First-principles data

the gas-phase dissociative electron attachment e⁻ + InI3 → InI2⁻ + I | CCSD(T)//ωB97X-D3(BJ) (remark: not checked against measurements) | thermochemical threshold energy at 0 K -0.79 eV
gas-phase dissociative electron attachment e⁻ + GeMe2(OH)2 → GeMe2(OH) + OH⁻ | B2GP-PLYP-D3(BJ)//ωB97X-D3(BJ) (remark: not checked against measurements) | thermochemical threshold energy at 0 K 2.87 eV